First-principles data

Task: estimate the r2SCAN+DMFT at 600 K with no U on the anions, paramagnetic, from the conductivity under 0.5 eV result for Mg2Ti3N5 (space group R-3m) (double counting: following, bands: r2scan, kelvin: 600, wavelength: 5000).
Answer: plasma energy of the conductivity under 0.5 eV by DMFT 2.70 eV

Task: estimate the r2SCAN meta-GGA result for the (10-14) Cr4Ga surface (space group R-3m).
Answer: work function 3.7 eV